Computed values

InGa3N2As2 (P3m1), Vac_As× defect (next to 1 Ga and 3 In), 32-atom supercell / PBEsol (remark: doubtful) / total spin magnetic moment of the cell: 0.333 Bohr magnetons / largest single-site spin moment (m_max): 0.063 Bohr magnetons
GdSI, Cl_S defect in a sheet, 1 in every 12 substituted / r²SCAN / total spin magnetic moment of the cell: 83.01 Bohr magnetons / largest single-site spin moment (m_max): 6.957 Bohr magnetons
LaTaO4 (Cmc21), Pt substituting for Ta, 1 in 4 / optB88-vdW / total spin magnetic moment of the cell: 1 Bohr magnetons / largest single-site spin moment (m_max): 0.396 Bohr magnetons
B-Ta2O5, Ga_Ta defect, doped with 12.5% gallium / TM / total spin magnetic moment of the cell: 2.001 Bohr magnetons / largest single-site spin moment (m_max): 0.659 Bohr magnetons
LiScC2O6 (R-3), B substituting for C, 1 in 8 / SCAN+rVV10 / total spin magnetic moment of the cell: 1 Bohr magnetons / largest single-site spin moment (m_max): 0.259 Bohr magnetons
Rb2CuAuCl6 (rubidium copper gold chloride) (I4/mmm), Cl_Au× defect, 40-atom supercell / PBEsol+D3(BJ) (remark: doubtful) / total spin magnetic moment of the cell: 0.384 Bohr magnetons / largest single-site spin moment (m_max): 0.127 Bohr magnetons
RbNiBr3 (rubidium nickel bromide) (P6_3/mmc), Vac_Ni× defect, 30-atom supercell / SCAN+rVV10 (remark: not the ground state) / total spin magnetic moment of the cell: 8 Bohr magnetons / largest single-site spin moment (m_max): 1.502 Bohr magnetons
GaAl6P4As3 (R3m), Vac_Al× defect (site 3 of 6), 42-atom supercell / PBEsol (remark: doubtful: the moment doesn't fit the electron count, so bands are partly filled on this k-mesh) / total spin magnetic moment of the cell: 0.750 Bohr magnetons / largest single-site spin moment (m_max): 0.234 Bohr magnetons